crystal  system  method  remark  result
initially bare MgO(100) with 2.8 O per nm² removed and 2 Cl put in place of each  reaction O(surface) + 2 HCl(g) → 2 Cl(surface) + H2O(g), cell area 1.41 nm²  r2SCAN+rVV10  not checked against measurements; a rebuilt layer, which a real surface needn't reach  average reaction energy from zero to this coverage -1.21 eV; incremental reaction energy, averaged from 0.7 per nm² up to this coverage -1.32 eV
initially bare Ag(111), after adsorbing 6.9 Cl per nm²  reaction HCl(g) → Cl(surface) + 1/2 H2(g), 0.86 nm² cell  r2SCAN+rVV10  this method missed its lab check  average reaction energy from zero to this coverage -0.87 eV
initially clean Si(111)-(2×2) adatom–rest-atom surface after adsorption of 7.8 H atoms per nm²  reaction 1/2 H2(g) → H(surface), cell area 1.53 nm²  HSE06//r2SCAN+rVV10  r2SCAN+rVV10 missed its lab check on metals; a rebuilt layer, which a real surface needn't reach  average reaction energy from zero to this coverage -0.98 eV; incremental reaction energy, averaged from 5.2 per nm² up to this coverage -0.95 eV
reorganized amorphous SiO2 surface with OH termination after HF adsorption to a coverage of 0.7 nm⁻²  reaction HF(g) → HF(surface, split or whole), cell area 1.45 nm²  r2SCAN+rVV10  not checked against measurements; a rebuilt layer, which a real surface needn't reach; one patch of a glass that a learned potential made  average reaction energy from zero to this coverage -1.20 eV
(111) surface of cubic bixbyite In2O3, initially clean, following adsorption of 6.8 HCl nm⁻²  reaction HCl(g) → HCl(surface, split or whole), cell area 1.78 nm²  RPA@PBEsol//r2SCAN+rVV10  not checked against measurements; a rebuilt layer, which a real surface needn't reach  average reaction energy from zero to this coverage -1.38 eV
clean RuAl(110) surface after uptake of 16.0 O atoms/nm²  reaction O(g) → O(surface), cell area 1.00 nm²  rev-vdW-DF2//r2SCAN+rVV10  r2SCAN+rVV10 missed its lab check; a rebuilt layer, which a real surface needn't reach; r2SCAN+rVV10's magnetism here may be an artefact  average reaction energy from zero to this coverage -6.97 eV
initially bare amorphous Al2O3 slab with 7.2 O/nm² removed and 2 F added in place of each  reaction O(surface) + F2(g) → 2 F(surface) + 1/2 O2(g), cell area 1.11 nm²  HSE06//r2SCAN+rVV10  not checked against measurements; a rebuilt layer, which a real surface needn't reach; one patch of a glass that a learned potential made; the slab may be too thin  average reaction energy from zero to this coverage -4.98 eV
initially bare Al(111), after adsorbing 3.6 S per nm²  reaction S(g) → S(surface), 0.83 nm² cell  rev-vdW-DF2//r2SCAN+rVV10  r2SCAN+rVV10 missed its lab check  average reaction energy from zero to this coverage -5.06 eV
S-covered Cu(111) at a coverage of 13.7 S atoms/nm², starting from the clean surface  reaction S(g) → S(surface), cell area 0.66 nm²  rev-vdW-DF2//r2SCAN+rVV10  r2SCAN+rVV10 missed its lab check; a rebuilt layer, which a real surface needn't reach  average reaction energy from zero to this coverage -3.95 eV
hydroxylated monoclinic ZrO2(-111), with 4.5 bridging OH per nm², after replacing 4.5 OH per nm² by Cl  reaction OH(surface) + HCl(g) → Cl(surface) + H2O(g), 1.33 nm² cell  r2SCAN+rVV10  not checked against measurements  average reaction energy from zero to this coverage -0.36 eV; incremental reaction energy, averaged from 3.0 per nm² up to this coverage -0.10 eV
H-covered Ni(110) at a coverage of 23.6 H atoms/nm², starting from the clean surface  reaction H(g) → H(surface), cell area 0.68 nm²  r2SCAN+rVV10  this method missed its lab check; its electronic state is in doubt  average reaction energy from zero to this coverage -2.75 eV
initially unmodified, bare monoclinic HfO2(-111) in which 0.8 O per square nanometre have each given way to 2 Cl  reaction O(surface) + Cl2(g) → 2 Cl(surface) + 1/2 O2(g), cell area 1.31 nm²  RPBE//r2SCAN+rVV10  not checked against measurements  average reaction energy from zero to this coverage -0.79 eV
GaN(0001) having three Ga–OH and one Ga–H2O per four top-layer Ga atoms, with 5.7 Ga–OH per nm² then converted to Ga–Cl  reaction OH(surface) + 1/2 Cl2(g) → Cl(surface) + 1/2 O2(g) + 1/2 H2(g), cell area 1.05 nm²  r2SCAN+rVV10  not checked against measurements; a rebuilt layer, which a real surface needn't reach; the polar slab has an unscreened field; the starting surface has a lower form  average reaction energy from zero to this coverage 1.07 eV
β-Si3N4(0001) carrying NH2 at 6.0 per nm² and NH at 6.0 per nm², with 6.0 NH2 per nm² converted to Cl  reaction NH2(surface) + HCl(g) → Cl(surface) + NH3(g), cell area 1.50 nm²  RPBE//r2SCAN+rVV10  not checked against measurements  average reaction energy from zero to this coverage -0.38 eV; incremental reaction energy, averaged from 4.0 per nm² up to this coverage -0.25 eV
initially bare Rh(100), after adsorbing 7.0 O per nm²  reaction H2O(g) → O(surface) + H2(g), 1.15 nm² cell  r2SCAN+rVV10  this method missed its lab check; its electronic state is in doubt  average reaction energy from zero to this coverage 0.33 eV
reconstructed hydroxylated (0001) surface of hexagonal La2O3 with 0.8 of its OH groups per nm² replaced by chlorine  reaction OH(surface) + 1/2 Cl2(g) → Cl(surface) + 1/2 O2(g) + 1/2 H2(g), cell area 1.20 nm²  r2SCAN+rVV10  not checked against measurements  average reaction energy from zero to this coverage 0.07 eV
clean TiN(100) surface after uptake of 16.8 H atoms/nm²  reaction H(g) → H(surface), cell area 0.71 nm²  r2SCAN+rVV10  not checked against measurements; a rebuilt layer, which a real surface needn't reach  average reaction energy from zero to this coverage -2.33 eV
1L-MoS2 after adsorption of 11.5 Cl/nm²  reaction HCl(g) → Cl(surface) + 1/2 H2(g), cell area 1.40 nm²  HSE06//r2SCAN+rVV10  not checked against measurements; a rebuilt layer, which a real surface needn't reach  average reaction energy from zero to this coverage 1.28 eV
hydroxylated wurtzite ZnO(0001), with 5.6 bridging OH per nm², after replacing 3.7 OH per nm² by Cl  reaction OH(surface) + 1/2 Cl2(g) → Cl(surface) + 1/2 O2(g) + 1/2 H2(g), 1.08 nm² cell  rev-vdW-DF2//r2SCAN+rVV10  not checked against measurements; the polar slab has an unscreened field  average reaction energy from zero to this coverage 0.56 eV
initially bare cubic TaN(100), after replacing 1.3 N per nm² by O  reaction N(surface) + H2O(g) + 1/2 H2(g) → O(surface) + NH3(g), 0.77 nm² cell  r2SCAN+rVV10  not checked against measurements; a rebuilt layer, which a real surface needn't reach; r2SCAN+rVV10's magnetism here may be an artefact; the starting surface has a lower form  average reaction energy from zero to this coverage -1.33 eV
hydroxylated anatase TiO2(001) (4.7 terminal OH nm⁻²) after exchange of 1.6 OH nm⁻² for Br  reaction OH(surface) + HBr(g) → Br(surface) + H2O(g), cell area 1.28 nm²  RPBE//r2SCAN+rVV10  not checked against measurements; a rebuilt layer, which a real surface needn't reach  average reaction energy from zero to this coverage -0.02 eV; incremental reaction energy, averaged from 0.8 per nm² up to this coverage 0.08 eV
initially bare Si0.5Ge0.5(100), with buckled dimers (p(2×2)), after adsorbing 4.9 F per nm²  reaction F(g) → F(surface), cell area 1.23 nm²  RPBE//r2SCAN+rVV10  r2SCAN+rVV10 missed its lab check on metals; a rebuilt layer, which a real surface needn't reach; one random arrangement of the alloy  average reaction energy from zero to this coverage -5.04 eV
Mo(110)-(2×1)-O (0.5 ML, threefold hollow sites) after adsorption of 14.3 F atoms/nm²  reaction HF(g) → F(surface) + 1/2 H2(g), cell area 1.12 nm²  RPBE//r2SCAN+rVV10  r2SCAN+rVV10 missed its lab check; a rebuilt layer, which a real surface needn't reach  average reaction energy from zero to this coverage -0.25 eV
initially bare (110) surface of rutile SnO2 after exchanging 0.8 oxygen atoms per square nanometer for 2 chlorine atoms apiece  reaction O(surface) + Cl2(g) → 2 Cl(surface) + 1/2 O2(g), cell area 1.29 nm²  RPBE//r2SCAN+rVV10  not checked against measurements; sensitive to the slab's thickness  average reaction energy from zero to this coverage -0.81 eV
O-covered Ru(0001) at a coverage of 5.3 O atoms/nm², starting from the clean surface  reaction 1/2 O2(g) → O(surface), cell area 0.76 nm²  rev-vdW-DF2//r2SCAN+rVV10  r2SCAN+rVV10 missed its lab check  average reaction energy from zero to this coverage -2.97 eV; incremental reaction energy, averaged from 4.0 per nm² up to this coverage -2.48 eV
hydroxylated β-Ga2O3(010), with 5.8 terminal OH and 5.8 bridging OH per nm², after replacing 0.7 OH per nm² by Cl  reaction OH(surface) + HCl(g) → Cl(surface) + H2O(g), 1.37 nm² cell  r2SCAN+rVV10  not checked against measurements  average reaction energy from zero to this coverage -0.61 eV
initially bare amorphous InGaZnO4 slab with 3.4 O/nm² removed and 2 Br added in place of each  reaction O(surface) + Br2(g) → 2 Br(surface) + 1/2 O2(g), cell area 1.16 nm²  r2SCAN+rVV10  not checked against measurements; a rebuilt layer, which a real surface needn't reach; one patch of a glass that a learned potential made  average reaction energy from zero to this coverage -1.44 eV
rearranged form of bare C54-TiSi2(001), after adsorbing 0.6 Cl per nm²  reaction HCl(g) → Cl(surface) + 1/2 H2(g), 1.57 nm² cell  RPBE//r2SCAN+rVV10  not checked against measurements; a rebuilt layer, which a real surface needn't reach  average reaction energy from zero to this coverage -1.13 eV
initially bare Ir(111), after adsorbing 5.2 Br per nm²  reaction HBr(g) → Br(surface) + 1/2 H2(g), 0.76 nm² cell  RPBE//r2SCAN+rVV10  r2SCAN+rVV10 missed its lab check  average reaction energy from zero to this coverage -0.65 eV
clean InP(110) surface after uptake of 12.2 F atoms/nm²  reaction HF(g) → F(surface) + 1/2 H2(g), cell area 1.47 nm²  RPBE//r2SCAN+rVV10  r2SCAN+rVV10 missed its lab check on metals; a rebuilt layer, which a real surface needn't reach  average reaction energy from zero to this coverage -0.31 eV
clean AlN(10-10) surface after uptake of 2.2 F atoms/nm²  reaction 1/2 F2(g) → F(surface), cell area 0.93 nm²  RPBE//r2SCAN+rVV10  not checked against measurements  average reaction energy from zero to this coverage -3.53 eV
HBr-adsorbed Ge(100) (θ = 0.8 HBr/nm², clean starting surface: p(2×2), buckled dimers)  reaction HBr(g) → HBr(surface, split or whole), cell area 1.28 nm²  RPBE//r2SCAN+rVV10  r2SCAN+rVV10 missed its lab check on metals  average reaction energy from zero to this coverage -1.44 eV